compound  space group  system  theory  remark  result
MoCoSi  F-43m  -  AM05  doubtful  density of states within about 0.4 eV of the Fermi energy 1.083 states/eV per atom; spin polarization around the Fermi energy 24.43 %
GaAlNAs  P3m1, #156  C substituting for N (1-fold site), x_C = 12.5%  DFT-PBEsol  -  density of states within about 0.4 eV of the Fermi energy 0.108 states/eV per atom
Zr₃CN  R3c, #161  -  DFT-PBEsol  -  density of states within about 0.4 eV of the Fermi energy 0.620 states/eV per atom
Ta₂NbWAl₁₂  Pmmm, #47  neutral W-on-Ta antisite, calculated in a cell of 32 atoms  DFT-r2SCAN  -  density of states within about 0.4 eV of the Fermi energy 0.266 states/eV per atom
Ta₅NbC₆  Pmmm, #47  Mo substituting for Ta (site 3 of 3), x_Mo = 10%  DFT-PBE  -  density of states within about 0.4 eV of the Fermi energy 0.338 states/eV per atom
Au₅CuSn₆  P3̄m1, #164  -  PBE+SOC  -  density of states within about 0.4 eV of the Fermi energy 0.341 states/eV per atom
YB₆  Pm3̄m, #221  neutral C interstitial, calculated in a cell of 28 atoms  DFT-PBEsol  -  density of states within about 0.4 eV of the Fermi energy 0.122 states/eV per atom
NbGe₂  P3₂12, #153  -  DFT-PBEsol  doubtful: the average over energy may be far from the value at the Fermi level itself, and can even change the other way  density of states within about 0.4 eV of the Fermi energy 0.362 states/eV per atom